## non-crystalline Ta<sub>3</sub>N<sub>5</sub>, reaction Ta-N + HF → Ta-F + H-N of one molecule with one Ta-N bond, at one 1.96 Å bond picked for a low transition state, with the attacked Ta bonded to 5 N, and the leaving N to 3 Ta at angles of 98° and 151° to the bond, before the molecule comes
r2SCAN+rVV10 results
remark: a learned potential made the glass
q<sub>Bader</sub>(attacked Ta): 2.53 e
q<sub>Bader</sub>(leaving N): -1.54 e

## non-crystalline Ta<sub>2</sub>O<sub>5</sub>, reaction Ta-O + NH3 → Ta-NH2 + H-O of one molecule with one Ta-O bond, final state of the reaction at one typical site: 2.07 Å bond, attacked Ta with 6 O neighbors, leaving O with 3 Ta neighbors, angles to the bond 106° and 106°
r2SCAN+rVV10 results
remark: a learned potential made the glass; other bonds change too; the attacked bond doesn't fully break
q<sub>Bader</sub>(attacked Ta): 2.92 e
q<sub>Bader</sub>(leaving O): -1.29 e
Bader effective charge of the N atom originating from the molecule: -1.45 e
q<sub>Bader</sub>(transferred H): 0.64 e